Simulation summary

Calculations on Sr6CaY2Cu6Ga3O21 (space group Cc) with r2SCAN meta-GGA yield a net spin moment of 0.00 μB/atom.